1. NbCuO3 (P2_1/c): MACE-MPA-0+D3(BJ) (machine-learned potential) (remark: without LO-TO splitting) highest phonon wavenumber at q = 0 (without LO–TO splitting) 769 cm-1